Computed values

Within r2SCAN+D3(BJ), MoWTa2S8 (#8) (+2.4% biaxial strain in the (001) plane) is found to have a longest W–X distance (X = first-shell neighbor) of 2.436 Å and a (001) out-of-plane strain of -1.176 %.
Within DFT-PBE, MoW3N4 (#25) is found to have a longest W–X distance (X = first-shell neighbor) of 2.215 Å.
W4SeTe7 (#6) (+1.5% biaxial strain in the (001) plane) was studied in r2SCAN+D3(BJ), where its longest W–X distance (X = first-shell neighbor) equals 2.918 Å and its (001) out-of-plane strain equals -1.783 %.
Within DFT-PBE, SnWO5 (Pmn21) (+1.6% uniaxial strain along [001]) is found to have a longest W–X distance (X = first-shell neighbor) of 2.111 Å and an average strain perpendicular to the loading direction of -0.423 %.
Within DFT-PBEsol, WMo (Cmme) (-1.5% biaxial strain in the (001) plane) is found to have a longest W–X distance (X = first-shell neighbor) of 2.745 Å and a (001) out-of-plane strain of 1.348 %.
WHfO4 (#65) was studied in DFT (r2SCAN), where its longest W–X distance (X = first-shell neighbor) equals 2.059 Å.
Within DFT-PBE, TaW2 (Fmmm) (-2.4% biaxial strain in the (001) plane) is found to have a longest W–X distance (X = first-shell neighbor) of 3.246 Å and a (001) out-of-plane strain of 2.333 %.
WTaN2 (#25) (+1.5% biaxial strain in the (001) plane) was studied in DFT (r2SCAN), where its longest W–X distance (X = first-shell neighbor) equals 2.241 Å and its (001) out-of-plane strain equals -0.828 %.
Within DFT-PBE, MoW2Si6 (#12) (-1.2% uniaxial strain along [001]) is found to have a longest W–X distance (X = first-shell neighbor) of 2.638 Å and an average strain perpendicular to the loading direction of 0.233 %.
MoWSe4 (#51) (-2% biaxial strain in the (100) plane) was studied in PBE+D3(BJ), where its longest W–X distance (X = first-shell neighbor) equals 2.521 Å and its (100) out-of-plane strain equals 0.811 %.
VWC2 (#25) was studied in DFT-PBE, where its longest W–X distance (X = first-shell neighbor) equals 2.183 Å.
HfWO5 (Pm) (+1% biaxial strain in the (100) plane) was studied in DFT-PBE, where its longest W–X distance (X = first-shell neighbor) equals 2.091 Å and its (100) out-of-plane strain equals -0.613 %.